Q: What does r²SCAN+rVV10 give for the reaction HF(g) → F(surface) + 1/2 H2(g) on F adsorbed on clean Ru(0001), coverage 4.0 nm⁻² (0.76 nm² surface cell) (remark: this method missed its lab check)?
A: The average reaction energy from zero to this coverage is -0.54 eV.

Task: estimate the HSE06//r²SCAN+rVV10 result for the reaction Br(g) → Br(surface) on initially bare Si(100), with buckled dimers (p(2×2)), after adsorbing 6.8 Br per nm² (1.18 nm² cell) (remark: r2SCAN+rVV10 missed its lab check on metals).
Answer: average reaction energy from zero to this coverage -3.39 eV

Q: What does r²SCAN+rVV10 give for the reaction HBr(g) → HBr(surface, split or whole) on initially bare wurtzite ZnO(10-10), after adsorbing 4.5 HBr per nm² (1.34 nm² cell) (remark: not checked against measurements)?
A: The average reaction energy from zero to this coverage is -2.48 eV and the mean energy change of the reaction on going from 3.0 nm⁻² to this coverage is -2.34 eV.

Task: estimate the rev-vdW-DF2//r²SCAN+rVV10 result for the reaction S(surface) + HF(g) + 1/2 H2(g) → F(surface) + H2S(g) on F-substituted monolayer MoS$_{2}$ with 2.9 S atoms per nm² replaced (1.40 nm² surface cell) (remark: not checked against measurements).
Answer: average reaction energy from zero to this coverage 2.13 eV and mean energy change of the reaction on going from 1.4 nm⁻² to this coverage 2.04 eV

Q: What does rev-vdW-DF2//r²SCAN+rVV10 give for the reaction HF(g) → HF(surface, split or whole) on surface formed by adsorbing HF on bare GaAs(110) at an areal density of 2.2 nm⁻² (1.35 nm² surface cell) (remark: r2SCAN+rVV10 missed its lab check on metals)?
A: The average reaction energy from zero to this coverage is -0.83 eV and the mean energy change of the reaction on going from 0.7 nm⁻² to this coverage is -0.87 eV.

Q: What does RPBE//r²SCAN+rVV10 give for the reaction H2S(g) → S(surface) + H2(g) on S/RuAl(110) with 1.0 S atoms nm⁻² adsorbed on the originally clean surface (1.00 nm² surface cell) (remark: r2SCAN+rVV10 missed its lab check; r2SCAN+rVV10's magnetism here may be an artefact)?
A: The average reaction energy from zero to this coverage is -1.63 eV.

Task: estimate the r²SCAN+rVV10 result for the reaction NH3(g) → N(surface) + 3/2 H2(g) on N adsorbed on clean Mo(110), coverage 10.7 nm⁻² (0.84 nm² surface cell) (remark: this method missed its lab check; a rebuilt layer, which a real surface needn't reach).
Answer: average reaction energy from zero to this coverage -0.63 eV

Task: estimate the rev-vdW-DF2//r²SCAN+rVV10 result for the reaction H(surface) + 1/2 F2(g) → F(surface) + 1/2 H2(g) on 4H-SiC(0001), with one H on each top Si atom, after replacing 12.2 H per nm² by F (0.98 nm² surface cell) (remark: r2SCAN+rVV10 missed its lab check on metals; a rebuilt layer, which a real surface needn't reach; on the hexagonally stacked one of this polytype's two terraces).
Answer: average reaction energy from zero to this coverage -3.95 eV

Q: What does HSE06//r²SCAN+rVV10 give for the reaction HCl(g) → Cl(surface) + 1/2 H2(g) on Cl/AlN(10$\bar{1}$0) with 6.5 Cl atoms nm⁻² adsorbed on the originally clean surface (0.93 nm² surface cell) (remark: not checked against measurements; a rebuilt layer, which a real surface needn't reach)?
A: The average reaction energy from zero to this coverage is -1.13 eV.

Task: estimate the RPBE//r²SCAN+rVV10 result for the reaction Cl(g) → Cl(surface) on Cl adsorbed on clean W(110), coverage 7.1 nm⁻² (0.85 nm² surface cell) (remark: r2SCAN+rVV10 missed its lab check).
Answer: average reaction energy from zero to this coverage -3.47 eV

Task: estimate the r²SCAN+rVV10 result for the reaction HCl(g) → Cl(surface) + 1/2 H2(g) on Cl adsorbed on clean Cu(110), coverage 1.4 nm⁻² (0.72 nm² surface cell) (remark: this method missed its lab check).
Answer: average reaction energy from zero to this coverage -1.58 eV

Task: estimate the rev-vdW-DF2//r²SCAN+rVV10 result for the reaction F(g) → F(surface) on initially bare Si0.5Ge0.5(100), with buckled dimers (p(2×2)), after adsorbing 6.5 F per nm² (1.23 nm² surface cell) (remark: r2SCAN+rVV10 missed its lab check on metals; a rebuilt layer, which a real surface needn't reach; one random arrangement of the alloy).
Answer: average reaction energy from zero to this coverage -5.42 eV